First-principles data

monoclinic hafnia (space group P2₁/c), Sc atom occupying a Hf lattice site paired with a Zr atom occupying a Hf lattice site, charge 0, spin 1/2, about C1 symmetry, nucleus: O with 2 Hf at 2.14 to 2.23 Å and 1 Sc at 2.19 Å, with the most spin by HSE -> ¹⁷O HFC principal value A_ii (lowest in magnitude) 77.4 MHz, ¹⁷O A-tensor eigenvalue of intermediate magnitude 78.0 MHz, ¹⁷O principal hyperfine coupling constant (largest in magnitude) -289 MHz, A_iso^core(¹⁷O) 104 MHz
corundum (aluminum oxide), C atom occupying an Al lattice site paired with a Ga atom occupying an Al lattice site, charge +2, spin 1/2, about C1 symmetry, nucleus: O with 3 Al at 1.77 to 1.87 Å, 2.74 Å from the atom with the most spin by HSE -> ¹⁷O HFC principal value A_ii (lowest in magnitude) -0.06 MHz, ¹⁷O A-tensor eigenvalue of intermediate magnitude -0.09 MHz, ¹⁷O principal hyperfine coupling constant (largest in magnitude) -11.1 MHz, A_iso^core(¹⁷O) 2.75 MHz
ordered Hf₀.₅Zr₀.₅O₂ (space group Pc), F atom occupying an O lattice site paired with a La atom occupying a Zr lattice site, polar orthorhombic phase, Hf and Zr in alternate (001) planes, charge +1, spin 1/2, on the O site with 2 Hf and 1 Zr at a mean 2.11 Å, about C1 symmetry, nucleus: O with 1 O at 2.07 Å, 1 Hf at 2.09 Å, 1 Zr at 2.12 Å and 1 La at 2.32 Å, with the most spin by HSE (remark: a lower, rearranged state exists) -> ¹⁷O HFC principal value A_ii (lowest in magnitude) 24.7 MHz, ¹⁷O A-tensor eigenvalue of intermediate magnitude 25.5 MHz, ¹⁷O principal hyperfine coupling constant (largest in magnitude) -234 MHz, A_iso^core(¹⁷O) 74.1 MHz
baddeleyite (zirconium dioxide), Nb atom occupying a Zr lattice site paired with a H interstitial, charge -1, spin 1/2, about C1 symmetry, nucleus: O with 3 Zr at 2.13 to 2.23 Å and 1 Nb at 2.24 Å, 2.24 Å from the atom with the most spin by HSE -> ¹⁷O HFC principal value A_ii (lowest in magnitude) 2.79 MHz, ¹⁷O A-tensor eigenvalue of intermediate magnitude 4.80 MHz, ¹⁷O principal hyperfine coupling constant (largest in magnitude) -5.41 MHz, A_iso^core(¹⁷O) 0.95 MHz
zircon-type hafnium silicate, Al atom occupying a Si lattice site paired with a F atom occupying an O lattice site, charge +1, spin 1/2, about C1 symmetry, nucleus: O with 1 Si at 1.63 Å and 2 Hf at 2.11 to 2.31 Å, 2.76 Å from the atom with the most spin by HSE -> ¹⁷O HFC principal value A_ii (lowest in magnitude) 1.33 MHz, ¹⁷O A-tensor eigenvalue of intermediate magnitude 1.45 MHz, ¹⁷O principal hyperfine coupling constant (largest in magnitude) -17.8 MHz, A_iso^core(¹⁷O) 5.12 MHz
alpha-quartz silica, Zr atom occupying a Si lattice site paired with a Li interstitial, charge 0, spin 1/2, about C2 symmetry, nucleus: O with 2 Si at 1.60 to 1.62 Å, 3.86 Å from the atom with the most spin, mean of 2 alike by HSE -> ¹⁷O HFC principal value A_ii (lowest in magnitude) -1.72 MHz, ¹⁷O A-tensor eigenvalue of intermediate magnitude -1.75 MHz, ¹⁷O principal hyperfine coupling constant (largest in magnitude) -2.36 MHz, A_iso^core(¹⁷O) 0.02 MHz
rutile (titanium dioxide), Co atom occupying a Ti lattice site, charge +2, spin 3/2, about Cs symmetry, nucleus: O with 1 Co at 1.81 Å and 2 Ti at 2.22 to 2.24 Å, 2.57 Å from the atom with the most spin by HSE (remark: a lower, rearranged state exists) -> ¹⁷O HFC principal value A_ii (lowest in magnitude) 15.8 MHz, ¹⁷O A-tensor eigenvalue of intermediate magnitude 22.0 MHz, ¹⁷O principal hyperfine coupling constant (largest in magnitude) -101 MHz, A_iso^core(¹⁷O) 36.4 MHz
hexagonal lanthana (space group P-3m1), F atom occupying an O lattice site paired with a vacant O site, charge -3, spin 1, on the O site with 6 La at a mean 2.73 Å and the O site with 4 La at a mean 2.39 Å, about C1 symmetry, nucleus: O with 4 La at 2.30 to 2.46 Å, 2.43 Å from the atom with the most spin by HSE (remark: the ground state is unsure) -> ¹⁷O HFC principal value A_ii (lowest in magnitude) 1.34 MHz, ¹⁷O A-tensor eigenvalue of intermediate magnitude -1.69 MHz, ¹⁷O principal hyperfine coupling constant (largest in magnitude) -4.43 MHz, A_iso^core(¹⁷O) 2.05 MHz
magnesium oxide (MgO), B atom occupying a Mg lattice site paired with a vacant O site, charge 0, spin 1/2, about Cs symmetry, nucleus: O with 1 B at 1.50 Å and 5 Mg at 2.09 to 2.40 Å, 1.5 Å from the atom with the most spin, mean of 2 alike by HSE -> ¹⁷O HFC principal value A_ii (lowest in magnitude) -10.9 MHz, ¹⁷O A-tensor eigenvalue of intermediate magnitude -14.8 MHz, ¹⁷O principal hyperfine coupling constant (largest in magnitude) -31.8 MHz, A_iso^core(¹⁷O) 2.51 MHz
zircon (ZrSiO₄), N atom occupying an O lattice site paired with a vacant O site, charge +2, spin 1/2, about Cs symmetry, nucleus: O with 1 Si at 1.63 Å and 2 Zr at 2.15 to 2.29 Å, 2.89 Å from the atom with the most spin, mean of 2 alike by HSE -> ¹⁷O HFC principal value A_ii (lowest in magnitude) 0.34 MHz, ¹⁷O A-tensor eigenvalue of intermediate magnitude 0.45 MHz, ¹⁷O principal hyperfine coupling constant (largest in magnitude) -5.93 MHz, A_iso^core(¹⁷O) 1.48 MHz
α-quartz germania, F atom occupying an O lattice site paired with a F atom occupying an O lattice site, charge +1, spin 1/2, about C1 symmetry, nucleus: O with 2 Ge at 1.73 to 1.74 Å, 1.73 Å from the atom with the most spin by HSE (remark: this charge is never the stable one) -> ¹⁷O HFC principal value A_ii (lowest in magnitude) -126 MHz, ¹⁷O A-tensor eigenvalue of intermediate magnitude -126 MHz, ¹⁷O principal hyperfine coupling constant (largest in magnitude) -157 MHz, A_iso^core(¹⁷O) 5.00 MHz
antiferrodistortive STO, Os atom occupying a Ti lattice site, charge -1, spin 1/2, about C4h symmetry, nucleus: O with 2 Ti at 1.93 to 1.99 Å and 2 Sr at 2.68 to 2.69 Å, 4.46 Å from the atom with the most spin, mean of 4 alike by HSE (remark: some of the distortion may be the host's own) -> ¹⁷O HFC principal value A_ii (lowest in magnitude) 0.05 MHz, ¹⁷O A-tensor eigenvalue of intermediate magnitude 0.09 MHz, ¹⁷O principal hyperfine coupling constant (largest in magnitude) -1.71 MHz, A_iso^core(¹⁷O) 0.35 MHz
β-gallium(III) oxide, Fe atom occupying a Ga lattice site paired with a Li interstitial, charge +1, spin 5/2, on the Ga site with 6 O at a mean 2.00 Å, about C1 symmetry, nucleus: O with 3 Ga at 1.86 to 2.11 Å and 1 Fe at 2.05 Å, 2.05 Å from the atom with the most spin by HSE -> ¹⁷O HFC principal value A_ii (lowest in magnitude) -7.06 MHz, ¹⁷O A-tensor eigenvalue of intermediate magnitude -7.34 MHz, ¹⁷O principal hyperfine coupling constant (largest in magnitude) -15.9 MHz, A_iso^core(¹⁷O) 2.35 MHz
sinoite (disilicon dinitride oxide), Al atom occupying a Si lattice site paired with a P atom occupying a Si lattice site, charge -1, spin 1/2, about C1 symmetry, nucleus: O with 1 P at 1.61 Å and 1 Al at 1.78 Å, 1.61 Å from the atom with the most spin by HSE (remark: this charge is never the stable one) -> ¹⁷O HFC principal value A_ii (lowest in magnitude) -49.9 MHz, ¹⁷O A-tensor eigenvalue of intermediate magnitude -53.5 MHz, ¹⁷O principal hyperfine coupling constant (largest in magnitude) -149 MHz, A_iso^core(¹⁷O) 25.4 MHz